Task: estimate the ωB97M-V/SMD//B3LYP-D4 result for Si(SiH3)2(OH)-H + F⁻ + NH4⁺ (aq), Si-H bond cleavage (Si cluster) (associative mechanism, 3 additional explicit waters, preformed etchant complex at 1 mol/L) (remark: this method missed its lab check).
Answer: ΔE‡_elec(gas) contribution to ΔG‡ (25 °C) -38.6 kJ mol⁻¹, continuum solvation term of the activation Gibbs energy ΔG‡ at 25 °C 58.8 kJ mol⁻¹, ΔZPVE term in ΔG‡ (25 °C) -4.8 kJ mol⁻¹, finite-temperature enthalpy correction to the Gibbs free energy barrier (without ZPVE) at 25 °C -1.1 kJ mol⁻¹ and -TΔS term in the Gibbs free energy barrier at 25 °C 56.7 kJ mol⁻¹

Q: What does r²SCAN give for antisite N on the O sublattice complexed with antisite N on the O sublattice in sinoite (Si2N2O) (energetically preferred configuration in each charge state) (remark: not checked against measurements)?
A: The Ω_rel for q = +2 with EF at the valence-band maximum is 8.7 Å^3, the Ω_rel for q = +2 with EF at the conduction-band minimum is 30.0 Å^3, the strain derivative of the defect formation energy, dE_f/dε, for biaxial tension in the (001) plane, q = +2, EF at the VBM is -129 meV/% and the linear coefficient of E_f(ε) for uniaxial stress in the [100] direction, ε > 0 in tension, charge state +2, εF at the VBM is 37 meV/%.